Computed values

formula  space group  method  result
CoSCl  P6$_3$mc  DFT-HSE06  calculated direct band gap 2.99 eV
wurtz-stannite Cu$_2$ZnGeSe$_4$  -  DFT-r2SCAN  formation energy from the elements -0.43 eV atom⁻¹